[HSE06 hybrid DFT] calcium metatantalate (CaTa2O6) in C2/m, (10-1) surface, O termination above O and TaO, from the bulk band edges: ionization energy = 8.27 eV
[r2SCAN meta-GGA] α-aluminum(III) oxide, substitutional Ga on the Al site next to an O interstitial: (+/0) defect level above the top of the valence band = 0.65 eV, (0/2-) defect level above the top of the valence band = 3.34 eV